{"formula": "ScInSnBr6", "sg": "P312", "xc": "r²SCAN+rVV10 shifted to the HSE06 gap", "photon energy at which the direct absorption coefficient reaches 1 μm⁻¹ [eV]": 3.15, "computed absorption onset energy minus bandgap [eV]": 0.15, "photon energy at which the direct absorption coefficient reaches 10 μm⁻¹ [eV]": 3.28, "coefficient of direct absorption for 589 nm light [per μm]": 0.00, "maximum theoretical PV efficiency for a 0.5-micrometer-thick absorber (direct absorption only) [%]": 2.9}